DFT results

| crystal | case | functional | remark | infrared intensity (per cell, field normal to the surface) [km/mol] |
|---|---|---|---|---|
| α-cristobalite SiO2(101) with 4.9 single silanols per nm² | band of the O-H stretch of hydrogen-bonded OH bonded to Si (2 modes per cell) at the reacting site before the step Hf-O-H* + ZnEt2 → Hf-O-ZnEt* + C2H6 (earlier: HfCl4 binds at O-H and loses Cl as HCl, then H2O replaces the grafted group's Cl with OH, releasing HCl (three times)), 1.6 nm² cell | rev-vdW-DF2 | not checked against measurements | 440 |